An O atom (bonded to 1 Ga and 2 Zn; 2.52 Å from the defect) at an O vacancy holding two H (charge +2; as one H on metal and a hydroxyl; the missing O was bonded to 2 Ga and 1 Zn; nearest metals Zn at 1.7 Å, Ga at 1.8 Å, Ga at 3.0 Å, Ga at 3.1 Å and Ga at 3.6 Å) in amorphous ternary oxide containing gallium and zinc in a mole ratio of 1 to 1 was studied in LAK on r2SCAN geometries (remark: such values missed their lab check; a learned potential made the glass; includes a lasting rearrangement of the glass), where its ¹⁷O C_Q equals 3.69 MHz.

An O atom (bonded to 2 In and 1 Ga; 2.99 Å from the defect) at an O vacancy (charge +2; the missing O was bonded to 1 In and 2 Ga; nearest metals Ga at 2.0 Å, In at 2.6 Å, Zn at 2.8 Å, Ga at 2.8 Å and Ga at 3.2 Å) in low-density a-InGaZnO₄ (ρ = 5.24 g/cm³) was studied in HSE06 on r2SCAN geometries (remark: such values missed their lab check; a learned potential made the glass; includes a lasting rearrangement of the glass), where its ¹⁷O C_Q equals 4.09 MHz.